Formula, Space group, Functional, Result
intermetallic Mg₂Pd₂Al, "Immm, orthorhombic", r2SCAN, ρ 5.528 g cm⁻³; average distance from each atom to its closest neighbor 2.587 angstrom; lattice parameter a 4.018 angstrom; cell parameter along the b axis 5.542 angstrom; unit-cell parameter c 7.782 angstrom; ⟨d⟩ from the Al site to its 4 NNs 2.463 angstrom
intermetallic Hf₂Bi, "I4/mmm, tetragonal", r2SCAN, ρ 13.28 g cm⁻³; average distance from each atom to its closest neighbor 3.009 angstrom; lattice parameter a 4.318 angstrom; unit-cell parameter c 15.19 angstrom; average distance from the Hf site to its first coordination shell 3.119 angstrom
potassium sodium lead oxide (K₂Na₂PbO₄), "C2/m, monoclinic", HSE06, ρ 4.315 g cm⁻³; average distance from each atom to its closest neighbor 2.284 angstrom; lattice parameter a 12.49 angstrom; cell parameter along the b axis 3.540 angstrom; unit-cell parameter c 8.697 angstrom; conventional unit-cell parameter β 127.7 °
niobium boride (Nb₂B), "R3m, rhombohedral", r2SCAN, ρ 7.638 g cm⁻³; average distance from each atom to its closest neighbor 2.391 angstrom; lattice parameter a 3.024 angstrom; unit-cell parameter c 32.38 angstrom; average distance from the Nb site to its first coordination shell 2.824 angstrom
intermetallic Sc₂Pd₂Zn, "Immm, orthorhombic", r2SCAN, ρ 6.801 g cm⁻³; average distance from each atom to its closest neighbor 2.631 angstrom; lattice parameter a 4.245 angstrom; cell parameter along the b axis 5.533 angstrom; unit-cell parameter c 7.653 angstrom; ⟨d⟩ from the Pd site to its 10 NNs 2.783 angstrom
As₂S₂Se, "Pnnm, orthorhombic", PBEsol, ρ 4.445 g cm⁻³; average distance from each atom to its closest neighbor 2.407 angstrom; lattice parameter a 5.152 angstrom; cell parameter along the b axis 11.52 angstrom; unit-cell parameter c 3.687 angstrom; ⟨d⟩ from the As site to its 6 NNs 2.601 angstrom
vanadium molybdenum germanide (VMoGe₄), "Cmmm, orthorhombic", r2SCAN, ρ 8.187 g cm⁻³; average distance from each atom to its closest neighbor 2.654 angstrom; lattice parameter a 4.659 angstrom; cell parameter along the b axis 8.185 angstrom; unit-cell parameter c 4.653 angstrom; ⟨d⟩ from the V site to its 10 NNs 2.694 angstrom
intermetallic MgHf₂Zn, "P4mm, tetragonal", r2SCAN, ρ 9.292 g cm⁻³; average distance from each atom to its closest neighbor 2.889 angstrom; lattice parameter a 3.155 angstrom; unit-cell parameter c 8.018 angstrom; average distance from the Hf site to its first coordination shell 3.118 angstrom
barium silver arsenide (Ba₂AgAs), "R3m, rhombohedral", r2SCAN, ρ 4.748 g cm⁻³; average distance from each atom to its closest neighbor 3.328 angstrom; lattice parameter a 4.755 angstrom; unit-cell parameter c 24.51 angstrom; ⟨d⟩ from the As site to its 6 NNs 3.247 angstrom
AgMgBO3, P-1, r2SCAN, ρ 4.803 g cm⁻³; average distance from each atom to its closest neighbor 1.628 angstrom; lattice parameter a 5.400 angstrom; cell parameter along the b axis 5.418 angstrom; unit-cell parameter c 5.898 angstrom; ⟨d⟩ from the Ag site to its 4 NNs 2.388 angstrom
HgIn₄P₄Se, "R3m, rhombohedral", r2SCAN, ρ 5.428 g cm⁻³; average distance from each atom to its closest neighbor 2.545 angstrom; lattice parameter a 4.196 angstrom; unit-cell parameter c 51.92 angstrom; ⟨d⟩ from the P site to its 4 NNs 2.555 angstrom
manganese indium silicide (MnInSi), "Pmmm, orthorhombic", PBEsol, ρ 6.587 g cm⁻³; average distance from each atom to its closest neighbor 2.534 angstrom; lattice parameter a 4.260 angstrom; cell parameter along the b axis 4.273 angstrom; unit-cell parameter c 5.481 angstrom; ⟨d⟩ from the Si site to its 6 NNs 2.604 angstrom
magnesium mercury oxide (Mg₂HgO₃), "C2/c, monoclinic", r2SCAN, ρ 7.351 g cm⁻³; average distance from each atom to its closest neighbor 2.111 angstrom; lattice parameter a 5.604 angstrom; cell parameter along the b axis 9.408 angstrom; unit-cell parameter c 5.489 angstrom; conventional unit-cell parameter β 111.9 °
K₂CdGeS₄, "I4̄, tetragonal", r2SCAN, ρ 3.004 g cm⁻³; average distance from each atom to its closest neighbor 2.516 angstrom; lattice parameter a 7.201 angstrom; unit-cell parameter c 8.347 angstrom; ⟨d⟩ from the S site to its 2 NNs 2.382 angstrom
Cu₂HgSnTeSe₃, "Cm, monoclinic", r2SCAN, ρ 6.467 g cm⁻³; average distance from each atom to its closest neighbor 2.496 angstrom; lattice parameter a 8.439 angstrom; cell parameter along the b axis 8.428 angstrom; unit-cell parameter c 7.186 angstrom; conventional unit-cell parameter β 125.4 °
Mg₂Ge₂PBi₂As, "C2, monoclinic", r2SCAN, ρ 5.299 g cm⁻³; average distance from each atom to its closest neighbor 2.525 angstrom; lattice parameter a 13.23 angstrom; cell parameter along the b axis 6.328 angstrom; unit-cell parameter c 6.004 angstrom; conventional unit-cell parameter β 116.5 °
intermetallic MgHf₂Ti, "P4/mmm, tetragonal", r2SCAN, ρ 8.476 g cm⁻³; average distance from each atom to its closest neighbor 2.983 angstrom; lattice parameter a 3.011 angstrom; unit-cell parameter c 9.271 angstrom; ⟨d⟩ from the Hf site to its 12 NNs 3.105 angstrom
nickel cobalt germanide (Ni₃Co₄Ge₂), "P3̄m1, trigonal", PBEsol, ρ 9.433 g cm⁻³; average distance from each atom to its closest neighbor 2.370 angstrom; lattice parameter a 3.950 angstrom; unit-cell parameter c 7.257 angstrom; ⟨d⟩ from the Ni site to its 8 NNs 2.419 angstrom
InGa3SbAs3, Pm, r2SCAN, ρ 5.437 g cm⁻³; average distance from each atom to its closest neighbor 2.496 angstrom; lattice parameter a 6.857 angstrom; cell parameter along the b axis 4.152 angstrom; unit-cell parameter c 7.193 angstrom; conventional unit-cell parameter β 90.04 °
intermetallic RhCuAl₂, "P4/mmm, tetragonal", PBEsol, ρ 7.012 g cm⁻³; average distance from each atom to its closest neighbor 2.568 angstrom; lattice parameter a 2.963 angstrom; unit-cell parameter c 5.946 angstrom; ⟨d⟩ from the Rh site to its 12 NNs 2.701 angstrom
intermetallic Ti₄Ag₃Hg, "I4/mmm, tetragonal", r2SCAN, ρ 8.653 g cm⁻³; average distance from each atom to its closest neighbor 2.847 angstrom; lattice parameter a 5.694 angstrom; unit-cell parameter c 8.473 angstrom; ⟨d⟩ from the Ag site to its 12 NNs 2.897 angstrom
Ga2AlP3, C222, r2SCAN, ρ 3.525 g cm⁻³; average distance from each atom to its closest neighbor 2.364 angstrom; lattice parameter a 5.462 angstrom; cell parameter along the b axis 16.39 angstrom; unit-cell parameter c 5.461 angstrom; ⟨d⟩ from the P site to its 4 NNs 2.365 angstrom
intermetallic Ti₂MoNi, "Fm3̄m, cubic", r2SCAN, ρ 7.204 g cm⁻³; average distance from each atom to its closest neighbor 2.656 angstrom; lattice parameter a 6.135 angstrom; ⟨d⟩ from the Ni site to its 8 NNs 2.656 angstrom
TaNb3Se8, R3m, r2SCAN+D3(BJ), ρ 6.839 g cm⁻³; average distance from each atom to its closest neighbor 2.580 angstrom; lattice parameter a 6.922 angstrom; unit-cell parameter c 19.16 angstrom; average nearest-neighbor distance around Ta (CN = 6) 2.584 angstrom; average nearest-neighbor distance around Nb (CN = 6) 2.602 angstrom